Computed values

crystal	symmetry	system	method	remark	result
β-carborundum	-	Cr-on-Si substitution (Cr$_{\mathrm{Si}}$), charge +2, no free-carrier scattering, 1e20 defects/cm³	HSE06 (partly with r2SCAN force constants) + T-matrix and Boltzmann transport	the same calculation in r2SCAN missed its lab check on dopants that give free carriers; the defect's scattering is probably a little low; from a small supercell, whose images affect the defect strongly	defect contribution to the mean phonon scattering rate at 2 THz 0.18 ns⁻¹; defect contribution to the mean phonon scattering rate at 3 THz 0.95 ns⁻¹; defect contribution to the mean phonon scattering rate at 4 THz 3.3 ns⁻¹; defect contribution to the mean phonon scattering rate at 6 THz 28 ns⁻¹; defect contribution to the mean phonon scattering rate at 8 THz 120 ns⁻¹; defect contribution to the mean phonon scattering rate at 12 THz 90 ns⁻¹
a-SiO$_{2}$ (1 OH per 6 Si, Si$_{36}$O$_{75}$H$_{6}$ supercell)	-	reaction Si-O + H2 → Si-H + H-O of one molecule with one Si-O bond, at one 1.63 Å bond picked for a low transition state, with the attacked Si bonded to 4 O, and the leaving O to 2 Si at an angle of 138° to the bond	r2SCAN+rVV10	this method missed its lab check on reaction energies; the glass is a bond-switching model	net reaction energy E$_{rxn}$ (reference: molecule in vacuum and empty glass matrix, negative values favorable) 0.82 eV
the gas-phase reaction Ca(dmap)2 → Ca(dmap) + dmap	-	dmap: 1-dimethylamino-2-propoxo	ωB97M-V//PBE0-D3(BJ)	not checked against measurements	bond strength as the dissociation enthalpy at T = 298 K 466.9 kJ/mol; Gibbs energy change on reaction at 298 K and 1 bar 409 kJ/mol; Gibbs energy change on reaction at 500 K and 1 bar 366 kJ/mol; Gibbs energy change on reaction at 700 K and 1 bar 323 kJ/mol
gaseous Cr(CO)5(OH2)	-	-	ωB97M-V//PBE0-D3(BJ)	a structure keeps a stray imaginary mode	electronic ground-state spin multiplicity 1
breakdown of CNH$_{2}$ already adsorbed on Al/Rh-terminated RhAl(110) into NH$_{2}$* and adsorbed C	-	-	r2SCAN+rVV10//rev-vdW-DF2	the same calculation in rev-vdW-DF2 missed its lab check	forward barrier E$_{a}$,fwd, referenced to the adsorbed reactant 1.72 eV
AlCu	C2/m, #12	vacant Al site (Va$_{\mathrm{Al}}$), cell with β = 125°	r2SCAN + transition-state theory with r2SCAN vibrations	this method missed its lab check on diffusion in compounds; its lowest form is Cu vacancy plus Cu on Al's site; the path runs obliquely to this direction	lg D of the migrating defect in the [001] direction (c axis), D in cm² s⁻¹, 300 °C -11.5
gas-phase reaction CH$_{2}$Cl⁻ → CH$_{2}$ + Cl⁻	-	-	ωB97M-V//ωB97X-D3(BJ)	not checked against measurements	0 K dissociation energy 1.18 eV
reaction of adsorbed acac with adsorbed O to give adsorbed CH$_{3}$C(O)CHC(CH$_{2}$)O and OH on Co(0001)	-	acac: acetylacetonate	rev-vdW-DF2	this method missed its lab check; the barrier may be too low, as DFT didn't follow the whole path	E$_{TS}$ − E$_{IS}$, with the reactants adsorbed separately as the initial state 1.08 eV
glassy SiO$_{2}$ of low density	-	reaction Si-O + HF → Si-F + H-O of one molecule with one Si-O bond, at one 1.61 Å bond picked for a low transition state, with the attacked Si bonded to 4 O, and the leaving O to 2 Si at an angle of 125° to the bond	PBE0-D3(BJ) on r2SCAN+rVV10 geometries	the glass is a bond-switching model; the highest of 2 saddles	calculated gamma-point energy gap of the simulation cell at the TS geometry 8.27 eV
gas-phase reaction Nb(OEt)5 + HF → NbF(OEt)4 + EtOH	-	-	PBE0-D3(BJ)	not checked against measurements; the reactants first form a complex; a lower saddle may have been missed; the barrier from the reactants' complex may be much higher	ΔH‡ (298 K), one step, relative to separated reactants -34.4 kJ/mol; ΔS‡ (298 K, 1 bar), one step, relative to separated reactants -159 J/(mol K)
Pd2Si	P-62m	randomly placed Si vacancies, 5.8 per 100 lattice sites, or 17% of the Si sites	LDA on PBEsol geometries	many defects may have changed form on relaxing; a cell changed shape, which a film might not allow	density of states at the Fermi level 0.36 states/(eV atom)
Mo growth on Mo(110) by thermal ALD, half-cycle A: MoO$_{2}$Cl$_{2}$, half-cycle B: (CH$_{3}$)$_{3}$CNH$_{2}$	-	doses: 10 Pa for 2 s then 100 Pa for 10 s, with 5 s purges	a mean-field microkinetic model on RPBE//rev-vdW-DF2 (worse than guessing on published processes)	this model missed its lab check; saturation is unsure, as dense layers rebuild the surface; no growth of Mo; that may be false, as this functional puts deposition too far uphill	net per-cycle Mo growth at 100 °C 0.00 atoms/nm²; net per-cycle Mo growth at 200 °C 0.00 atoms/nm²; net per-cycle Mo growth at 300 °C 0.00 atoms/nm²; net per-cycle Mo growth at 400 °C 0.00 atoms/nm²
a-Si$_{3}$N$_{4}$ surface bearing 4.3 NH$_{2}$ groups and 4.3 NH groups per nm²	-	reaction N-H* + MoO2Cl2 → N-MoO2Cl* + HCl at a full inhibitor layer of phenol (bound by phenol → C6H5O* + H*; 1.7 per nm²), less one molecule per cell,, 1.16 nm² cell, gas at 10 Pa	transition-state theory on r2SCAN+rVV10	not checked against measurements; its edge-sharing tetrahedra may be unusually reactive; one patch of a glass that a learned potential made; the slab has a lower form; with estimated vibrations	log10 of the net rate per site in s⁻¹ at 250 °C, for this reaction in the absence of competing ones 2.8; log10 of the net rate per site in s⁻¹ at 400 °C, for this reaction in the absence of competing ones 1.9; log10 of the net rate per site in s⁻¹ at 550 °C, for this reaction in the absence of competing ones 1.3
a-InGaO (In:Ga = 3:1)	-	In atom (bonded to 6 O; 3.88 Å from the defect) at an O vacancy (charge 0; the missing O was bonded to 1 In and 2 Ga; nearest metals Ga at 2.0 Å, In at 2.0 Å, Ga at 2.7 Å, Ga at 3.2 Å and In at 3.5 Å)	r²SCAN	not checked against measurements; a learned potential made the glass; with the core hole its sign may differ	In 1s BE shift (initial state only) vs. mean In BE of the defect-free film 0.35 eV; initial-state contribution to the In 1s binding energy shift, referenced to the same atom with no defect present 0.15 eV
cubic gallium monoarsenide	-	Pd-on-Ga substitution (Pd$_{\mathrm{Ga}}$)	r²SCAN	this charge state isn't settled	nearest-neighbour Pd–As distance, charge state -1 2.40 angstrom; distance of the Pd atom from the lattice site, charge -1 0.01 angstrom
beta-Ga2O3	C2/m	Ge migration by the interstitial mechanism, path: the lowest for long-range travel along one line, charge +2	HSE	not checked against measurements	E$_{m}$ 0.88 eV
Mg–Xe pair (neutral atoms, isolated)	-	lowest electronic state found, relative to the separate atoms	scalar-relativistic MP2	not checked against measurements	interaction energy at a separation of 3 Å 0.403 eV; interaction energy at a separation of 3.25 Å 0.206 eV; interaction energy at a separation of 3.5 Å 0.095 eV; interaction energy at a separation of 3.75 Å 0.034 eV; interaction energy at a separation of 4 Å 0.003 eV
amorphous In-Ga-Zn-O (In:Ga:Zn = 2:1:1)	-	O atom (bonded to 1 In, 2 Ga and 1 Zn; 3.00 Å from the defect) at an O vacancy (charge 0; the missing O was bonded to 3 In and 1 Zn; nearest metals In at 1.8 Å, In at 2.0 Å, Zn at 2.1 Å, In at 2.6 Å and Ga at 3.3 Å)	HSE06 on r2SCAN geometries	such values missed their lab check; a learned potential made the glass	NQCC C_Q for ¹⁷O 2.00 MHz
Σ39 (752)[-111] symmetric tilt grain boundary in fcc Cu	-	-	r2SCAN + Landauer transport	this method missed its lab check	RA product 0.147 fΩ m²; average electron reflection coefficient 14.4 %; conductance per area from the Landauer formula 0.9849 ×10¹⁵ S/m²
gaseous Sb(vinyl)2⁻	-	singlet, anion of: divinylantimony	ωB97X-D3(BJ)	-	net Hirshfeld charge on the Sb atom -0.27 e; Hirshfeld charge on each vinyl ligand -0.37 e
H$_{3}$PO$_{4}$-mediated Si–O bond hydrolysis in Si(OSiH$_{3}$)$_{2}$F–OSiH$_{3}$ (SiO$_{2}$ cluster model) in water	-	3 further explicit waters, etchant at 1 mol/L, associative path	PBE0-D3(BJ)/SMD//B3LYP-D4	this method missed its lab check; in ωB97M-V/SMD it lies below a neighboring minimum, so is no barrier from that side	Gibbs free energy of the second transition state (H transfer) relative to the separated reactants at 25 °C 52.6 kJ/mol; Gibbs energy ΔG of transition state 3 (hydrogen transfer step) with respect to infinitely separated reactants at 25 °C 53.8 kJ/mol; ΔG$_{TS4}$ relative to the sum of the isolated reactants (Si-O scission, T = 25 °C) 57.6 kJ/mol
reaction Ru(chd)(CO)3* + O* → Ru(chd)(CO)2* + CO2* on Ru(0001)	-	chd: 1,3-cyclohexadiene	r2SCAN+rVV10//rev-vdW-DF2	this method puts whole depositions too far uphill	reaction energy for separately adsorbed reactants and products 0.96 eV
an isolated pair of neutral Sr and Mo atoms	-	lowest electronic state found, the interaction energy over the bare nuclei's repulsion	scalar-relativistic r2SCAN	not checked against measurements	interatomic screening function at 2.4 Å separation 5.83e-05; interatomic screening function at 2.6 Å separation 2.53e-05; interatomic screening function at 2.8 Å separation -1.26e-05; interatomic screening function at 3 Å separation -5.31e-05
CN* on Rh(111)	-	-	rev-vdW-DF2	this method missed its lab check	formation energy relative to CH$_{4}$(g), NH$_{3}$(g) and H$_{2}$(g) 2.22 eV
polar orthorhombic (Pca21) ZrO2 with Sr on 3.12% of the cation sites and compensating vacancies on 1.56% of the O sites	-	(001) film at -3% biaxial strain, one quasi-random Zr31SrO63 cell, uniform polarization reversal through the tetragonal structure	r2SCAN+rVV10	-	mean anion displacement relative to the cations 0.554 angstrom; effective charge per anion over the polarisation reversal path -2.08 e
SiH$_{3}$SiHSiH$_{3}$(ads) → SiH$_{3}$SiH(ads) + SiH$_{3}$(ads) on TaSi$_{2}$(10$\bar{1}$2) with Si termination	-	-	r2SCAN+rVV10//rev-vdW-DF2	not checked against measurements; an adsorbate has partly split	reaction energy for separately adsorbed reactants and products -0.97 eV
gas-phase dissociative electron attachment e⁻ + ZnMe(OCH2CF3) → ZnMe + OCH2CF3⁻	-	-	ωB97M-V//ωB97X-D3(BJ)	not checked against measurements	reaction threshold energy from thermochemistry at 0 K 1.53 eV
hexagonal gallium mononitride	-	vacancy–Mn defect pair (Va$_{\mathrm{Ga}}$–Mn$_{\mathrm{Ga}}$), net spin 1 μB at charge +2 and 2 μB at charge +1	HISS	the spin is unsure; may be a broken-symmetry spin state; such values missed their lab check	Franck–Condon energy E$_{FC}$ in final charge state +2, from the ground-state geometry of initial charge state +1 0.75 eV; Huang–Rhys factor for lattice relaxation after the charge-state change +1 → +2, evaluated in charge state +2 18; ħΩ (charge +2, +2/+1 configuration coordinate) 36 meV; Franck–Condon energy E$_{FC}$ in final charge state +1, from the ground-state geometry of initial charge state +2 0.74 eV; Huang–Rhys factor for lattice relaxation after the charge-state change +2 → +1, evaluated in charge state +1 18; ħΩ (charge +1, +2/+1 configuration coordinate) 37 meV
second transition state in the aqueous oxidation of the Ge-Si bond of Ge(SiH3)(OH)2-SiH3 (a cluster model of SiGe) by H2O2	-	3 further explicit waters, etchant at 1 mol/L, multistep oxidation; at this point: Ge-Si breaks	ωB97M-V/SMD//B3LYP-D4	-	bond order (Wiberg) of the Ge–Si linkage to the departing fragment 0.63; intrinsic atomic orbital (IAO) charge on the Ge center 0.64 e; IAO charge q(Si) of the leaving atom 0.73 e
B-tantalum(V) oxide	-	Bi-on-Ta substitution (Bi$_{\mathrm{Ta}}$), with the pure elements as reservoirs	r2SCAN with HSE06 band edges	not checked against measurements	midgap formation energy 8.44 eV; thermodynamically stable charge state at E$_{F}$ = E$_{VBM}$ + E$_{g}$/2 -2 e
SiCl$_{4}$* on W(110)	-	-	optB88-vdW//rev-vdW-DF2	the same calculation in rev-vdW-DF2 missed its lab check	E$_{ad}$ (negative = bound) -0.61 eV; formation energy relative to HCl(g), SiH$_{4}$(g) and H$_{2}$(g) -3.87 eV
HF-assisted hydrolysis of the Si–N bond in the silicon nitride cluster model Si(NH$_{2}$)$_{3}$-NHSiH$_{3}$ in aqueous solution	-	3 further explicit waters, etchant at 1 mol/L, associative path	PBE0-D3(BJ)/SMD//B3LYP-D4	this method missed its lab check; ωB97M-V's Si-N barriers are far below those from measured etch rates	effective activation Gibbs energy at 25 °C (maximum rise above the lowest preceding minimum, reactants included) 35.5 kJ/mol; per-bond log10 TST rate (rate in s⁻¹) for 1 M etchant at T = 25 °C 6.6